Calculated properties

Formula & Symmetry & Theory & Result \\
\hline
Y2Zr4In3N3 & C2/c & r2SCAN & Bader partial charge averaged over Y sites 1.64 e; Bader partial charge averaged over Zr sites 1.49 e; Bader partial charge averaged over In sites -1.08 e; Bader partial charge averaged over N sites -1.99 e \\
monoclinic Ac₅Cl₃O₁₀Se₂ & C2/m, monoclinic & r2SCAN & n(Ac 6d) per atom summed over filled states 1.1; occupied Ac 6d band center relative to the valence band maximum -2.14 eV; n(Ac 5f) per atom summed over filled states 0.4; occupied Ac 5f band center relative to the valence band maximum -1.60 eV; n(Se 4p) per atom summed over filled states 2.1; occupied Se 4p band center relative to the valence band maximum -5.41 eV \\
orthorhombic CuMg₂Pd₅ & Pbam, orthorhombic & r2SCAN & DOS at the Fermi level 0.45 per eV per atom \\
C4H8ClN3O & P21/c & r²SCAN+rVV10 & density-of-states mass of conduction electrons 5.1 mₑ; conduction band effective density of states N_c at 300 K 2.9e+20 cm^-3; ΔE to next CB 0.00 eV; m_h 8.2 mₑ; hole DOS effective mass 7.7 mₑ; valence-band effective DOS at 300 K 5.3e+20 cm^-3 \\
rhombohedral F₁₂NaSc₃Tl₂ & R-3m, rhombohedral & r2SCAN & ΔE_f -3.59 eV/atom \\
Th4GeAsSe2 & P2/m & r²SCAN+rVV10 & magnitude of C_Q(As) 9.45 MHz; frequency of the uppermost As NQR line 5.00 MHz \\
MgScCrS4 & Imma & r2SCAN & avg. spin mag. moment per Cr (own + induced) 3 μ_B \\
tetragonal Ag₃Al₄Sr₂Zn & P-4m2, tetragonal & r2SCAN & magnitude of C_Q(Zn) 3.59 MHz; frequency of the uppermost Zn NQR line 1.08 MHz \\
tetragonal Ac₂Hf₃K₂O₁₀ & I4/mmm, tetragonal & r2SCAN & formation energy relative to the convex hull 0.0 meV per atom; crystal binding energy relative to isolated atoms 6.76 eV/atom; ρ 7.82 g cm⁻³; energy of formation including the spin-orbit interaction -3.446 eV/atom \\
monoclinic Mg₃O₈Ta₂ & C2/c, monoclinic & r2SCAN & shear modulus G 47.1 GPa; tensile modulus 124 GPa; lateral contraction ratio ν 0.31; ρ 5.84 g cm⁻³; bulk modulus 107 GPa; elastic anisotropy (universal index) 0.96 \\
monoclinic Cl₄InKZn & P2₁/m, monoclinic & r²SCAN+rVV10 & electric field gradient V_zz at K -1.51 ×10²¹ V/m²; EFG asymmetry parameter η at the K site 0.34; magnitude of C_Q(K) 2.20 MHz; frequency of the uppermost K NQR line 1.12 MHz; electric field gradient V_zz at Zn -1.13 ×10²¹ V/m²; EFG asymmetry parameter η at the Zn site 0.60 \\
monoclinic Al₄La₃Pt₂ & C2/m, monoclinic & r2SCAN & ΔE_f -0.87 eV/atom \\